Computed values

crystal	space group	method	unit-cell parameter a [Å]	lattice parameter c [Å]
Ca1 Ge2 Ni1 Ru1	I-4m2, no. 119	r2SCAN	4.031	10.53
Mg1 Ti2 Zr3	P4/mmm, no. 123	r2SCAN	3.047	13.74